formula; case; theory; remark; bond length Si-Si [Å]; shortest bond length Si-Ge [Å]; longest bond length Si-Ge [Å]; bond length Si-S (to the adsorbate) [Å]
clean Si0.5Ge0.5(100)-p(2×2) with buckled dimers; "surface Si atom (bonded to Si and 2 Ge, and to S of the adsorbate; 0.7 Å below the adsorbate-free surface's top heavy atom) beside intact adsorbed H2S, θ = 0.82 nm⁻²"; r²SCAN+rVV10; "one random arrangement of the alloy; at best metastable, as a reacted form is lower"; 2.34; 2.40; 2.51; 2.37